Computed values

Calculations on Fe(NH₃)₂C₂O₄ (C2/c, No. 15) with r2SCAN+U+rVV10 yield an average self-force constant of Fe of 174 N/m, an average self-force constant of C of 865 N/m, an average self-force constant of O of 416 N/m, an average self-force constant of N of 805 N/m and an average self-force constant of H of 269 N/m.
Calculations on BaScSe2F (P4/mmm) with r²SCAN yield an average self-force constant of Ba of 54 N/m, an average self-force constant of Sc of 147 N/m, an average self-force constant of Se of 89 N/m and an average self-force constant of F of 78 N/m.
Calculations on ScAgSeS (R3m, No. 160) with r²SCAN yield an average self-force constant of Ag of 44 N/m, an average self-force constant of Sc of 117 N/m, an average self-force constant of Se of 105 N/m and an average self-force constant of S of 122 N/m.
With r²SCAN, we obtain for Y2InSbO7 (Imma) an average self-force constant of Y of 179 N/m, an average self-force constant of In of 291 N/m, an average self-force constant of Sb of 623 N/m and an average self-force constant of O of 209 N/m.
Calculations on AuFeF₆ (R3̄, No. 148) with r2SCAN+U yield an average self-force constant of Fe of 311 N/m, an average self-force constant of Au of 364 N/m and an average self-force constant of F of 115 N/m.
Calculations on Zr3Ni4Bi2Sb2 (I-42m) with r²SCAN yield an average self-force constant of Zr of 184 N/m, an average self-force constant of Ni of 135 N/m, an average self-force constant of Bi of 153 N/m and an average self-force constant of Sb of 169 N/m.
With r²SCAN, we obtain for SnAg₆F₁₂ (R3̄, No. 148) an average self-force constant of Ag of 94 N/m, an average self-force constant of Sn of 527 N/m and an average self-force constant of F of 81 N/m.
Calculations on CrMgO₄ (C2/m, No. 12) with r²SCAN yield an average self-force constant of Mg of 140 N/m, an average self-force constant of Cr of 1016 N/m and an average self-force constant of O of 284 N/m.
Calculations on WMoS4 (P-3m1) with r2SCAN+rVV10 yield an average self-force constant of W of 447 N/m, an average self-force constant of Mo of 423 N/m and an average self-force constant of S of 219 N/m.
With r2SCAN+rVV10, we obtain for GaCs₃Se₃ (P2₁/c, No. 14) an average self-force constant of Cs of 28 N/m, an average self-force constant of Ga of 150 N/m and an average self-force constant of Se of 81 N/m.
Calculations on Ca2GeS4 (Pnma) with r2SCAN+rVV10 yield an average self-force constant of Ca of 88 N/m, an average self-force constant of Ge of 268 N/m and an average self-force constant of S of 126 N/m.
With r²SCAN, we obtain for Bi₂PdFeZr₂ (I4̄2d, No. 122) an average self-force constant of Zr of 152 N/m, an average self-force constant of Fe of 150 N/m, an average self-force constant of Pd of 149 N/m and an average self-force constant of Bi of 169 N/m.
Calculations on Rb₃BS₃ (P2₁/c, No. 14) with r2SCAN+rVV10 yield an average self-force constant of Rb of 32 N/m, an average self-force constant of B of 278 N/m and an average self-force constant of S of 134 N/m.
With r²SCAN, we obtain for kröhnkite-type Na₂Cd(SeO₄)₂·2H₂O an average self-force constant of Na of 38 N/m, an average self-force constant of Cd of 146 N/m, an average self-force constant of H of 250 N/m, an average self-force constant of Se of 950 N/m and an average self-force constant of O of 315 N/m.
Calculations on Ba₂SiTe₂Se₂ (P2₁/m, No. 11) with r2SCAN+rVV10 yield an average self-force constant of Ba of 56 N/m, an average self-force constant of Si of 219 N/m, an average self-force constant of Te of 78 N/m and an average self-force constant of Se of 113 N/m.
Calculations on BaMoSbO6 (P312) with r2SCAN+U yield an average self-force constant of Ba of 69 N/m, an average self-force constant of Mo of 552 N/m, an average self-force constant of Sb of 577 N/m and an average self-force constant of O of 214 N/m.